Rb2Se(111) (Fm-3m) covered by CuAlSe2(103) (I-42d), coincidence cell 2 / r2SCAN+rVV10 / work of separation 0.399 J/m² / shortest distance across 2.20 Å / interface dipole 1.37 eV
Al0.1875Ga0.8125N/In0.125Al0.8125Ga0.0625N on Al0.1875Ga0.8125N(0001) / HSE06+SOC / electron barrier from the first layer into the second 0.345 eV / computed first layer's gap 3.60 eV / computed second layer's gap 4.26 eV
film of AlInP2(100) (P-4m2) [zincblende (110)] on CuInS2(101) (I-42d), coincidence cell 3 / r2SCAN+rVV10 with HSE06 band edges / valence offset (film less substrate) -0.0283 eV / conduction offset (film less substrate) 0.970 eV
Al0.6875Ga0.3125As/In0.4375Al0.5625As on In0.4375Al0.5625As(110) / HSE06+SOC / electron barrier from the first layer into the second -0.0437 eV / hole barrier from the first layer into the second 0.0612 eV / computed first layer's gap 1.57 eV / computed second layer's gap 1.58 eV
Sr2Nb2O7(010) (Cmc21) covered by PbTiO3(110) (Pm-3m) / r2SCAN+rVV10 / work of separation 1.06 J/m² / shortest distance across 2.42 Å / interface dipole 0.282 eV
MgBr2 on ZrSeS / HSE06 with r2SCAN's spin-orbit shift / computed lower sheet's gap 1.38 eV / computed upper sheet's gap 5.90 eV
In3HgBa2 (No. 8) / r2SCAN / shear modulus 22 GPa / Young's modulus 55 GPa
Nb2AgS4 homobilayer / r2SCAN+rVV10 / normal stiffness 77.4 GPa/nm / shear stiffness 10.5 GPa/nm / gap between the layers' outermost nuclei 3.03 Å
Pnma NdRhO3(001) on Fm-3m MgO(100) / r2SCAN+rVV10 with HSE06 band edges (remark: 4f levels left out) / valence offset (film less substrate) 0.580 eV / conduction offset (film less substrate) -3.85 eV
Hf5BN4 (310) surface (No. 87) / r2SCAN / work function 2.6 eV
1L-TiS3 supported on PtTe2 / r2SCAN+rVV10 with HSE06 band edges (remark: this method failed a lab check: a barrier's change between two contacts, against spectra) / electron barrier 0.295 eV / hole barrier 0.820 eV
SrSe(100) (Fm-3m) covered by CrBr3(0001) (R-3) / r2SCAN+rVV10 / work of separation 0.277 J/m² / shortest distance across 3.74 Å / interface dipole 0.237 eV